Calculated properties

hcp Zn (P63/mmc), -1% strain applied along the [0001] axis; DFT-PBE; density of electronic states g(E) within roughly 0.2 eV on either side of the Fermi level 0.179 states/eV per atom; Fermi velocity averaged over the Fermi surface 14.62 10⁵ m/s
Ga2PSb (R-3m), fixed In2PSb cell; DFT-PBEsol; density of electronic states g(E) within roughly 0.2 eV on either side of the Fermi level 0.522 states/eV per atom; Fermi velocity averaged over the Fermi surface 8.035 10⁵ m/s
Si2CO6 (C2); PBE0@PBE; computed band gap Eg 8.72 eV
hcp Mg, under an applied pressure of 2 GPa; MEAM (force field) (remark: without LO-TO splitting); highest optical phonon frequency at Γ 271 1/cm [observed: Mg (hcp, P63/mmc) at ambient pressure: highest zone-centre phonon = 7.23 THz (290 K, Γ3+ mode, from force-constant fit to measured phonon data)]